Computed values

With PET-OMat-S (machine-learned potential), we obtain for monoclinic Sc₄SbS₄ [C2/m, monoclinic] a volume of 21.9 Å³/atom.

Calculations on Cu2ZnGeTe3Se [Cm] with PET-MAD-S 1.6 (machine-learned potential) yield a volume of 25.8 Å³/atom.

Calculations on orthorhombic CdAg₂GeSe₃Te [Amm2, orthorhombic] with PBEsol yield a volume of 27.1 Å³/atom.

With rVV10, we obtain for monoclinic Bi₂Sb₄STe₈ [Cm, monoclinic] a volume of 33.8 Å³/atom.